We ran r2SCAN molecular dynamics on one impact of a neutral 25 eV Ar atom on (0001) surface of α-quartz SiO₂ with 9.7 geminal silanols per nm², after 9.7 OH/nm² have been substituted by F (incident along the normal, aimed at a point 0.1 Å from the highest Si atom, on a line that passes 0.91 Å from F 1.3 Å above the top and 0.10 Å from Si at the top, slab at 0 K) (remark: the total energy wasn't well conserved; one trajectory, not a mean) and found that its final kinetic energy of the remaining atoms after 414 fs is 5.45 eV, its potential-energy increase ΔEp in the final frame, at 414 fs is 5.46 eV and its accumulated damping loss E_damp to the surrounding solid at the last time step (t = 414 fs) is 14.27 eV.
When one impact of a neutral 50 eV Ar atom on bare W(110) (incident at 55° from the normal, on a line that passes 1.28 Å from W at the top and 1.59 Å from W at the top, slab at 0 K) is calculated with r2SCAN molecular dynamics (remark: one trajectory, not a mean), the final kinetic energy of the remaining atoms after 168 fs is 2.51 eV, the potential-energy increase ΔEp in the final frame, at 168 fs is 2.08 eV and the accumulated damping loss E_damp to the surrounding solid at the last time step (t = 168 fs) is 0.25 eV.
When one impact of a neutral 25 eV Ar atom on initially bare TiN(100), after 5.6 exchanges per nm² of N for O (incident along the normal, on a line that passes 1.02 Å from O at the top and 1.35 Å from Ti 0.2 Å below the top, slab at 0 K) is calculated with r2SCAN molecular dynamics (remark: one trajectory, not a mean), the final kinetic energy of the remaining atoms after 258 fs is 5.50 eV, the potential-energy increase ΔEp in the final frame, at 258 fs is 9.04 eV and the accumulated damping loss E_damp to the surrounding solid at the last time step (t = 258 fs) is 6.37 eV.
When one impact of a neutral 50 eV Ar atom on silicon (111) terminated atop every surface silicon atom by hydrogen, with 7.8 hydrogen per nm² exchanged for fluorine (incident along the normal, aimed at a point 0.1 Å from the highest Si atom, on a line that passes 0.10 Å from F 1.6 Å above the top and 0.10 Å from Si at the top, slab at 0 K) is calculated with r2SCAN molecular dynamics (remark: the slab is thin for this impact; one trajectory, not a mean), the final kinetic energy of the remaining atoms after 529 fs is 2.54 eV, the potential-energy increase ΔEp in the final frame, at 529 fs is 10.51 eV and the accumulated damping loss E_damp to the surrounding solid at the last time step (t = 529 fs) is 36.06 eV.